Q: What does rev-vdW-DF2 give for As4Te5 [P21/m]?
A: The ΔH_f is 0.1 eV atom⁻¹.

Task: estimate the SCAN result for KTlBa2Br6 [R3].
Answer: calculated electronic band gap 4.6 eV